Simulation summary

* Ba2Ru2O7 (C2), transition: Néel: r²SCAN linear response, mean field T_N^MFA (linear response) 656 K
* BaCoN (No. 194), transition: Néel: r²SCAN linear response, mean field T_N^MFA (linear response) 1147 K